DFT-r2SCAN predicts that triclinic Ti10O19 in No. 2 has a highest magnetic moment on any atom of 0.31 μB, a magnetization of 0.02 T, a magnitude of the spin polarization at the Fermi level of 14 % and a FM stabilisation energy against the most favourable competing order of 36 meV per magnetic atom.

DFT-r2SCAN predicts that cubic Co7GeN in No. 216 has a highest magnetic moment on any atom of 2.16 μB, a magnetization of 1.22 T, a magnitude of the spin polarization at the Fermi level of 13 % and a FM stabilisation energy against the most favourable competing order of 28 meV per magnetic atom.

DFT-r2SCAN gives monoclinic In2La4KN3 in No. 11 (remark: the magnetic order is undecided) a highest magnetic moment on any atom of 0.09 μB, a magnetization of 0.00 T and a magnitude of the spin polarization at the Fermi level of 2 %.

DFT-HSE06 predicts that orthorhombic ZrMnN2 in No. 62 has a highest magnetic moment on any atom of 4.02 μB and a magnetization of 0.00 T.

r2SCAN+rVV10 gives monoclinic TcTi2Zr4ThSe16 in No. 12 (remark: the magnetic order is undecided) a highest magnetic moment on any atom of 2.10 μB, a magnetization of 0.06 T and a FM stabilisation energy against the most favourable competing order of -7 meV per magnetic atom.

r2SCAN+rVV10 gives CsGd2AlTa2O10 in P21/c a highest magnetic moment on any atom of 6.86 μB, a magnetization of 0.00 T and a FM stabilisation energy against the most favourable competing order of -2 meV per magnetic atom.

DFT-r2SCAN predicts that tetragonal ordered Hf0.8Ti0.2N in No. 87 has a highest magnetic moment on any atom of 0.33 μB, a magnetization of 0.04 T, a magnitude of the spin polarization at the Fermi level of 8 % and a FM stabilisation energy against the most favourable competing order of 4 meV per magnetic atom.

DFT-r2SCAN predicts that Lu4Mn4B13C3 in Pm has a highest magnetic moment on any atom of 2.64 μB, a magnetization of 0.00 T, a magnitude of the spin polarization at the Fermi level of 0.00 % and a FM stabilisation energy against the most favourable competing order of -12 meV per magnetic atom.

r2SCAN+rVV10 gives tetragonal CrSrF4 in No. 140 (remark: the magnetic order is undecided) a highest magnetic moment on any atom of 3.03 μB, a magnetization of 0.54 T and a FM stabilisation energy against the most favourable competing order of 0.0 meV per magnetic atom.

r2SCAN+U gives tetragonal CuRaO2 in No. 123 a highest magnetic moment on any atom of 0.51 μB, a magnetization of 0.00 T and a FM stabilisation energy against the most favourable competing order of -94 meV per magnetic atom.

DFT-r2SCAN predicts that CuMoN2 in P-6m2 has a highest magnetic moment on any atom of 0.20 μB, a magnetization of 0.17 T, a magnitude of the spin polarization at the Fermi level of 64 % and a FM stabilisation energy against the most favourable competing order of 5 meV per magnetic atom.

r2SCAN+rVV10 predicts that rhombohedral VMg3S4 in No. 166 has a highest magnetic moment on any atom of 2.39 μB, a magnetization of 0.00 T and a FM stabilisation energy against the most favourable competing order of -105 meV per magnetic atom.

DFT-r2SCAN gives Gd2Si2O7 in Pnma (remark: the magnetic order is undecided) a highest magnetic moment on any atom of 6.86 μB, a magnetization of 0.00 T and a FM stabilisation energy against the most favourable competing order of 0.0 meV per magnetic atom.

r2SCAN+rVV10 predicts that Sr24TcSi7O8 in Pm has a highest magnetic moment on any atom of 1.87 μB, a magnetization of 0.01 T and a FM stabilisation energy against the most favourable competing order of 4.7 meV per magnetic atom.

r2SCAN+rVV10 gives AgCuReCl6 in P21 a highest magnetic moment on any atom of 1.70 μB, a magnetization of 0.00 T and a FM stabilisation energy against the most favourable competing order of -13 meV per magnetic atom.

DFT-r2SCAN gives Ti3C in P-6m2 (remark: the magnetic order is undecided) a highest magnetic moment on any atom of 0.06 μB, a magnetization of 0.00 T, a magnitude of the spin polarization at the Fermi level of 7 % and a FM stabilisation energy against the most favourable competing order of 1 meV per magnetic atom.